Calculated properties

## (110)-oriented LaNiBi surface [No. 216], 4.7 Å film
PET-OMat-S (machine-learned potential) results
E_surf: 0.73 J m-2

## CaRhBi [Pnma], (100) surface, 14.6 Å film
PET-OMat-S (machine-learned potential) results
E_surf: 0.61 J m-2

## (11-20)-oriented Ti2PtCuAl2 surface [No. 187], 6.5 Å film
GGA-PBEsol results
E_surf: 1.97 J m-2

## (010)-oriented Ag2AsS3 surface [No. 44], 17.1 Å film
r2SCAN+D3(BJ)-ATM results
remark: doubtful: it includes the strain energy of another functional's geometry
E_surf: 0.36 J m-2

## (010)-oriented Pb4SSe3 surface [No. 12], 10.7 Å film
DFT-LDA results
remark: doubtful: it includes the strain energy of another functional's geometry
E_surf: 0.55 J m-2

## Pd8Cu3 [C2/m], (001) surface, 9.4 Å film
HSE results
remark: doubtful: it includes the strain energy of another functional's geometry
E_surf: 1.61 J m-2

## (001)-oriented BaPdIn surface [No. 12], 17.1 Å film
GGA-PBEsol results
E_surf: 0.47 J m-2

## (0001)-oriented Ti6Ta2Mo surface [No. 147], 11.2 Å film
HSE results
remark: doubtful: it includes the strain energy of another functional's geometry
E_surf: 2.54 J m-2

## (110)-oriented Au2Ag8In surface [No. 12], 7.9 Å film
TM results
remark: doubtful: it includes the strain energy of another functional's geometry
E_surf: 1.36 J m-2

## (110)-oriented MgAu2Bi surface [No. 123], 12.1 Å film
GGA-PBEsol results
E_surf: 0.67 J m-2

## (0001)-oriented Mg2PtSn surface [No. 194], 16.9 Å film
GGA-PBEsol results
E_surf: 0.98 J m-2

## (010)-oriented GaAlAsSb surface [No. 25], 18.8 Å film
WC results
remark: doubtful: it includes the strain energy of another functional's geometry
E_surf: 0.67 J m-2

## (010)-oriented BiAs3Se6 surface [No. 11], 3.8 Å film
HSE results
remark: doubtful: it includes the strain energy of another functional's geometry
E_surf: 0.05 J m-2

## Au3In2Bi2 [C2/m], (001) surface, 5.7 Å film
r²SCAN results
E_surf: 0.25 J m-2

## (101)-oriented CuAl2Se4 surface [No. 121], 14.3 Å film
GGA-PBEsol results
E_surf: 0.63 J m-2

## (11-20)-oriented Y2TeS surface [No. 160], 9.9 Å film
GGA-PBEsol results
E_surf: 1.12 J m-2

## (001)-oriented TiTa2Ge6 surface [No. 21], 20.2 Å film
HSE results
remark: doubtful: it includes the strain energy of another functional's geometry
E_surf: 2.18 J m-2

## (11-20)-oriented Cd4HgSTe4 surface [No. 160], 6.8 Å film
DFT-LDA results
remark: doubtful: it includes the strain energy of another functional's geometry
E_surf: 0.33 J m-2

## Pb2Cd2S3Te [Cm], (010) surface, 8.2 Å film
HSEsol+SOC results
remark: doubtful: it includes the strain energy of another functional's geometry
E_surf: 0.25 J m-2

## (001)-oriented CsIF surface [No. 139], 10.5 Å film
r²SCAN results
E_surf: 1.04 J m-2

## (10-10)-oriented Ti3N surface [No. 167], 7.3 Å film
vdW-DF3-opt1 results
remark: doubtful: it includes the strain energy of another functional's geometry
E_surf: 2.61 J m-2

## (010)-oriented Zr2Ti3Ge4 surface [No. 14], 6.9 Å film
HSEsol results
remark: doubtful: it includes the strain energy of another functional's geometry
E_surf: 2.40 J m-2

## Ta2Ru5As [Pbam], (100) surface, 13.5 Å film
PET-MAD-S 1.6 (machine-learned potential) results
E_surf: 2.72 J m-2

## (110)-oriented TiWB2 surface [No. 38], 4.4 Å film
MS-B86bl results
remark: doubtful: it includes the strain energy of another functional's geometry
E_surf: 3.28 J m-2

## CaNiSb2 [P4/nmm], (100) surface, 10.8 Å film
DFT-LDA results
remark: doubtful: it includes the strain energy of another functional's geometry
E_surf: 0.93 J m-2

## BeZnS2 [Pmn21], (100) surface, 10.8 Å film
GGA-PBEsol results
E_surf: 0.58 J m-2

## (11-20)-oriented KIrS2 surface [No. 164], 3.7 Å film
PET-MAD-S 1.6 (machine-learned potential) results
E_surf: 0.73 J m-2

## (11-20)-oriented AcGaF6 surface [No. 166], 7.1 Å film
r²SCAN results
E_surf: 0.40 J m-2

## Zr4Ag3 [I4/mmm], (100) surface, 8.4 Å film
r²SCAN results
E_surf: 1.77 J m-2

## (110)-oriented Mg2La8In surface [No. 12], 10.4 Å film
r²SCAN results
E_surf: 0.87 J m-2

## rock-salt SrS [Fm-3m], (110) surface, 10.6 Å film
vdW-DF results
E_surf: 1.02 J m-2

## (110)-oriented RuOsTe4 surface [No. 10], 9.6 Å film
GGA-PBEsol results
E_surf: 0.94 J m-2